O vacancy near the interface of a-Al2O3 on In2O3(001) in the bixbyite (Ia-3) structure, 4.8 Å inside c-In2O3 (bixbyite) from interface #2, site with 4 In neighbours by HISS (remark: one site in one model; shallow levels aren't counted) -> stable charge with the Fermi level at the VBM of bixbyite In2O3 2 e, stable charge with the Fermi level at the CBM of bixbyite In2O3 0.00 e